Calculated properties

Q: What does rev-vdW-DF2//r2SCAN+rVV10 give for the reaction [C2H5O]* + RuCp2 → C5H5* + [C2H5O]Ru(C5H5) (RuCp2 = bis(cyclopentadienyl)ruthenium) at a full inhibitor layer of ethanol (bound by EtOH → C2H5O* + ½ H2; 5.7 per nm²) on bare Ru(0001) surface (surface cell area 1.57 nm²) (remark: not checked against measurements)?
A: The ΔE_r for non-interacting reactants going to non-interacting products is 1.51 eV.

Task: estimate the rev-vdW-DF2 result for the reaction MoCp2* → Mo(Cp)* + (Cp)* on Mo(321) (remark: this method puts whole depositions too far uphill).
Answer: reaction energy for separately adsorbed reactants and products -0.48 eV

Q: What does rev-vdW-DF2//r2SCAN+rVV10 give for the reaction O-H* + Ru(EtCp)(NC4H4) → O-Ru(EtCp)* + pyrrole (Ru(EtCp)(NC4H4) = (ethylcyclopentadienyl)(pyrrolyl)ruthenium) at a full inhibitor layer of (dimethylamino)trimethylsilane (bound by SiMe3(NMe2) + H* → SiC3H9* + C2H7N; 0.7 per nm²) on methylated amorphous SiO2 with 2.8 × 10¹⁴ Si-CH3/cm² and 1.4 × 10¹⁴ OH/cm² (SiOCH model) (surface cell area 1.45 nm²) (remark: not checked against measurements; one patch of a glass that a learned potential made; the slab may have a lower form)?
A: The ΔE_rxn (separated reactants → adsorbed products) is 0.50 eV and the ΔE_r for non-interacting reactants going to non-interacting products is 1.49 eV.

Q: What does HSE06-D3(BJ)//r2SCAN+rVV10 give for the reaction PhCOOH → C7H5O2* + H* (PhCOOH = benzoic acid) on a-Si3N4 with 4.3 NH2/nm² and 4.3 NH/nm² (surface cell area 1.16 nm²) (remark: not checked against measurements; its edge-sharing tetrahedra may be unusually reactive; one patch of a glass that a learned potential made; the slab has a lower form)?
A: The ΔE_rxn (separated reactants → adsorbed products) is -1.40 eV.

Q: What does r2SCAN+rVV10//rev-vdW-DF2 give for the reaction cyclo[C(C)CHCHCHCH]* + O* → cyclo[C(C)CCHCHCH]* + OH* on Rh(211) (remark: not checked against measurements; the slab's lower magnetic state isn't used)?
A: The reaction energy for separately adsorbed reactants and products is -0.06 eV.

Task: estimate the r2SCAN on r2SCAN+rVV10 geometries result for the reaction Al-N + HF → Al-F + H-N of one molecule with one Al-N bond in amorphous-phase AlN (one site picked for a low TS, d(Al–N) = 2.04 Å, CN(attacked Al) = 4 N, CN(leaving N) = 4 Al, ∠Al–N–Al = 87°, 114°, 116° to the bond) (remark: the same calculation in r2SCAN+rVV10 missed its lab check on reaction energies; a learned potential made the glass; the search is unsure in glasses with a metal; the molecule falls apart with no barrier).
Answer: E(product) − E(empty glass) − E(free molecule) -1.66 eV

Q: What does optB88-vdW//rev-vdW-DF2 give for the reaction Al(CH3CH(CH2)CH3)* + H* → Al* + CH3CH(CH3)CH3* on Al/Rh-terminated RhAl(110) (remark: this method puts whole depositions too far uphill)?
A: The reaction energy for separately adsorbed reactants and products is 0.39 eV.

Q: What does rev-vdW-DF2 give for the reaction Co(acac)3* + H* → Co(acac)2* + Hacac* on Co/Si-terminated CoSi(100) (Hacac: acetylacetone (enol), acac: acetylacetonate) (remark: this method puts whole depositions too far uphill)?
A: The reaction energy for separately adsorbed reactants and products is -1.44 eV.

Q: What does r2SCAN+rVV10//rev-vdW-DF2 give for OCHC(O)O* → OC(O)CO* + H* on Cu(111) (remark: not checked against measurements)?
A: The reaction energy for separately adsorbed reactants and products is 0.48 eV.

Task: estimate the r2SCAN+rVV10 result for the reaction AlMe3 → C3H8Al* + H* (by C-H scission, on the surface's metal atoms; AlMe3 = trimethylaluminium) on clean TiN(100) (surface cell area 1.16 nm²) (remark: not checked against measurements).
Answer: ΔE_rxn (separated reactants → adsorbed products) -1.03 eV

Q: What does r2SCAN+rVV10//rev-vdW-DF2 give for the reaction RhF6* + SiCl3* → RhF5* + SiCl3F* on Si-terminated MnP-type RhSi(011) (axes b < a < c) (remark: this method puts whole depositions too far uphill)?
A: The reaction energy for separately adsorbed reactants and products is -1.83 eV.

Task: estimate the optB88-vdW//rev-vdW-DF2 result for the dissociation step *Al(CH3)Br2 → *AlBr2 + *CH3 on the (111) facet of Al3Sc terminated by both Al and Sc (remark: this method puts whole depositions too far uphill).
Answer: reaction energy for separately adsorbed reactants and products 0.36 eV

Q: What does r2SCAN+rVV10//rev-vdW-DF2 give for CH3CH(CH3)O group transfer from adsorbed Al(CH3CH(CH3)O)(C2H5) to the Al-terminated Al3Ti(110) surface leaving adsorbed Al(C2H5) (remark: this method puts whole depositions too far uphill)?
A: The reaction energy for separately adsorbed reactants and products is 0.40 eV.

Q: What does RPBE//r2SCAN+rVV10 give for the reaction AsH3(g) → AsH2* + H* (dissociative adsorption) at the two atoms of one dimer (bare Si and bare Si) on clean Si(001)-(2×1) with one subsurface Sb atom just below the reaction site (2.36 nm² supercell) (remark: not checked against measurements)?
A: The reaction energy relative to the separated reactants is -1.62 eV and the ΔE_rxn from the separated reactants to the product, at the most favourable site found is -1.83 eV.

Task: estimate the RPBE//rev-vdW-DF2 result for the CCCCC_ads → CCCC_ads + C_ads step on Si-terminated TiSi2(111) with the C54 structure (remark: not checked against measurements; the surface itself rearranges).
Answer: reaction energy for separately adsorbed reactants and products 0.49 eV

Q: What does r2SCAN+rVV10 give for the reaction pyrrole → NC4H4* + H* (by N-H scission) on bare W(110) (1.13 nm² cell) (remark: not checked against measurements)?
A: The ΔE_rxn (separated reactants → adsorbed products) is -3.09 eV.